DFT results

## TaScSbO₆ in P4₂nm, tetragonal
r2SCAN results
per-atom electron population of the occupied Sc(3d) states: 1.1
barycentre of the filled part of the Sc 3d band referenced to the Fermi energy: -5.58 eV
per-atom electron population of the occupied Ta(5d) states: 2.4
barycentre of the filled part of the Ta 5d band referenced to the Fermi energy: -6.22 eV
per-atom electron population of the occupied Sb(5s) states: 1.2
barycentre of the filled part of the Sb 5s band referenced to the Fermi energy: -8.07 eV

## VMgRb₂F₆ in Fm3̄m, cubic
r2SCAN+U results
E_hull: 0.0 meV per atom
D_calc: 4.28 g/cm³

## rubidium hexafluorouranate(IV) in Cmcm, orthorhombic
r2SCAN+U results
average partial charge on rubidium by Bader partitioning: 0.92 e
average partial charge on uranium by Bader partitioning: 2.87 e
average partial charge on fluorine by Bader partitioning: -0.78 e

## Sn₂PtLa₈ in C2/m, monoclinic
r2SCAN results
La 5d partial density of states at the Fermi level per eV per La atom: 0.95
La 4f partial density of states at the Fermi level per eV per La atom: 0.099
Pt 5d partial density of states at the Fermi level per eV per Pt atom: 0.23
Sn 5s partial density of states at the Fermi level per eV per Sn atom: 0.020
Sn 5p partial density of states at the Fermi level per eV per Sn atom: 0.18